| Compound | Space group | Case | Method | Remark | Result |
|---|---|---|---|---|---|
| (100)-oriented HfF$_{4}$ surface | - | ligand transfer F* + Sn(acac)2 → acac* + SnF(acac), which hands acac to a top Hf atom (originally bonded to 6 F), lateral cell area of 1.52 nm² | r2SCAN+rVV10 | not checked against measurements | energy of the most strongly bound state found (relative to the separated reactants) -3.17 eV; reaction energy (from the most strongly bound state found to the separated products) 1.80 eV |
| gaseous SiH2(iPr) | - | name: dihydrido(isopropyl)silicon | binary-encounter-Bethe (BEB) theory on Hartree-Fock orbitals with an ωB97M-V threshold | this method missed its lab check | peak total electron-impact ionization cross section 12.3 Å² |
| transformation of surface-bound Ta(CH$_{3}$O)$_{4}$(NH) into surface-bound Ta(CH$_{3}$OH)(CH$_{3}$O)$_{3}$N on the nitrogen-terminated (10$\bar{1}$1) face of epsilon-TaN | - | - | rev-vdW-DF2 | this method puts whole depositions too far uphill | reaction energy (each species adsorbed separately) 0.52 eV |
| 2H-MoTe$_{2}$:Br (P63/mmc, 6.25% Te-site substitution, [Br] = 1.6×10²¹ cm⁻³) | - | bulk layered crystal, periodic neutral dopants, undoped r2SCAN+rVV10 lattice, site symmetry m, no SOC | HSE06 on r2SCAN+rVV10 geometries | not checked against measurements; another form is close in energy, and other methods may prefer it; one dopant per cell can't show mixed charge states | number of free carriers per dopant in the host's bands 0.00 |
| amorphous ternary oxide containing indium and gallium in a mole ratio of 1 to 2 | - | O atom (bonded to 2 In and 1 Ga; 3.93 Å from the defect) at interstitial H (charge +1; as a hydroxyl; nearest metals Ga at 2.4 Å, In at 2.6 Å, Ga at 3.1 Å, Ga at 3.2 Å and In at 3.2 Å) | HSE06 on r2SCAN geometries | such values missed their lab check; a learned potential made the glass; includes a lasting rearrangement of the glass | quadrupole coupling C_Q of ¹⁷O 7.03 MHz |
| N_ad on free-standing ML WSi$_{2}$N$_{4}$ | - | - | dielectric-dependent range-separated hybrid r2SCAN | a charge is only barely stable | most stable charge with Fermi level in mid gap -1 e; highest stable charge 1 e; lowest stable charge -2 e |
| diamond cubic Si | Fd-3m | Te on Si's site, neutral | HSE06 (partly with r2SCAN force constants) + T-matrix and Boltzmann transport | the same calculation in r2SCAN missed its lab check; rough, as its electronic state depends on the k-points; the force constants are rough | threshold defect concentration (lowering the lattice thermal conductivity at 300 K by 10%) 1.8e+18 cm⁻³; threshold defect concentration (lowering the lattice thermal conductivity at 300 K by 50%) 3.9e+19 cm⁻³ |
| GaF3(01-12) with one added GaF3 unit | - | reaction GaBr3* → GaBr3(g) at the added Ga atom (originally bonded to 6 F), 2.01 nm² cell | RPBE//r2SCAN+rVV10 | not checked against measurements | desorption energy of the etch product 0.20 eV |